1. cyclo[CCHCHCHCH] adsorbed on Al/Sc-terminated Al3Sc(111) precovered with 13.8 Al per nm², 1.16 nm² cell: rev-vdW-DF2 shortest bond from adsorbate C to surface Al 2.01 Å, longest C-C bond length within the adsorbate 1.44 Å, C-H bond length within the adsorbate 1.09 Å